Crystal & Space group & Theory & Result \\
\hline
BaOSSn & Pbcm, no. 57 & r2SCAN+rVV10 & bulk modulus B 28 GPa \\
Ge5Ru3Tb2 & Ibam, no. 72 & r²SCAN & average Bader volume per Tb atom 16.6 Å^3; average Bader volume per Ru atom 19.0 Å^3; average Bader volume per Ge atom 17.1 Å^3 \\
IrMg5Rh2 & I4/mmm, no. 139 & r²SCAN & mean Bader effective charge Q_B of Mg 1.52 e; mean Bader effective charge Q_B of Rh -2.30 e; mean Bader effective charge Q_B of Ir -2.99 e \\
F8Mn2Zr & C2/m, no. 12 & r2SCAN+U & electron effective mass along b 12 m_e; electron effective mass perpendicular to the bc plane 12 m_e; effective mass of electrons along the crystallographic c axis 15 m_e \\
EuAu3(CN)6·3H2O & P63/mcm, no. 193 & r2SCAN+rVV10 & current spin polarisation P -26 % \\
Lu2Ge2O7 & P41212 & r²SCAN & mean Bader effective charge Q_B of Lu 2.26 e; mean Bader effective charge Q_B of Ge 2.48 e; mean Bader effective charge Q_B of O -1.36 e \\
Bi2OSr4 & P21/m, no. 11 & r2SCAN+rVV10 & hole effective mass m_h* at 7° to the [10−1] axis 0.17 m_e; hole effective mass at 21 degrees from the direction perpendicular to the bc plane 1.4 m_e; hole eff. mass (b direction) 1.8 m_e \\
Ga2Nb & Pnma, no. 62 & r²SCAN & first-neighbor distance r(Ga–Ga) 2.60 Å; closest Nb–Ga contact distance 2.65 Å \\
Rb2BeI4 & P21/m & r2SCAN+rVV10 & ΔE_hull 0.0 meV per atom; E_coh 2.92 eV atom⁻¹; calculated density 4.09 g cm⁻³; SOC-corrected formation energy -1.279 eV atom⁻¹ \\
Ca3LaSn2 & Pmc21, no. 26 & r²SCAN & mean Bader effective charge Q_B of Ca 1.29 e; mean Bader effective charge Q_B of La 1.19 e; mean Bader effective charge Q_B of Sn -2.53 e \\
Al3Ni3Sc2Zr & Amm2, no. 38 & r²SCAN & bulk modulus B 127 GPa \\
Fe2Ni4Y3 & C2/m, no. 12 & r²SCAN & mean Bader effective charge Q_B of Y 1.58 e; mean Bader effective charge Q_B of Fe -0.25 e; mean Bader effective charge Q_B of Ni -1.06 e \\
Pd7Zn3 & C2/m, no. 12 & r²SCAN & interband contribution to ε_2 at 3 eV 10; interband contribution to ε_2 at 5 eV 5.3 \\
SrBiS3 & P212121 & r2SCAN+rVV10 & average Bader volume per Sr atom 18.4 Å^3; average Bader volume per Bi atom 22.9 Å^3; average Bader volume per S atom 27.9 Å^3 \\
KCeAgTe4 & Pmmn & r2SCAN+rVV10 & average Bader volume per K atom 21.1 Å^3; average Bader volume per Ag atom 21.3 Å^3; average Bader volume per Ce atom 21.6 Å^3; average Bader volume per Te atom 37.5 Å^3 \\
B4BaCr3O12 & R32, no. 155 & r2SCAN+U & Drude plasma frequency 0.64 eV; rms Fermi velocity ⟨v_F²⟩^(1/2) 0.63 ×10⁵ m/s; ρ_0 × λ 84.2 ×10⁻¹⁶ Ω m²; minimum plasma frequency 0.57 eV; maximum Drude plasma frequency 0.75 eV; best-axis ρλ 63.0 ×10⁻¹⁶ Ω m² \\